First-principles data

Calculations on near-interface Zn_Al in an a-Al2O3/a-InGa3Zn2O8 stack (d = 0.7 Å from interface 1 into a-Al2O3, local coordination 6 × O) with TASK (remark: one site in one model; shallow levels aren't counted) yield a lowest-formation-energy charge state across the whole amorphous InGa3Zn2O8 band gap of -1 e.